## S on N's site with added H near the interface of Si3N4 on the polar faces of GaN, 3.9 Å into the GaN from interface 1, the Ga face, (0001), of GaN against Si3N4
DFT-r2SCAN results
remark: one site in one model; this method missed its lab check
N-H bond distance, charge state +2: 1.013 angstrom
N-H stretch harmonic vibrational frequency in the +2 charge state: 3504 cm⁻¹
anharmonic N-H stretch vibration wavenumber, q = +2: 3353 cm⁻¹
harmonic N-D bond-stretching wavenumber, charge state q = +2: 2560 cm⁻¹
anharmonically corrected N-D stretch wavenumber for charge state +2: 2479 cm⁻¹